Computed values

Compound & Symmetry & Functional & Remark & Excess enthalpy over a mechanical mixture of P3m1 SnPtS2Se2 and P3m1 SnPtS2Te2 [meV/atom] \\
\hline
SnPtS2TeSe & No. 6 & DFT-LDA & doubtful: it includes the strain energy of another functional's geometry & 8.324 \\
Sn4Pt4S8Te3Se5 & Cm & DFT-LDA & doubtful: it includes the strain energy of another functional's geometry & 17.48 \\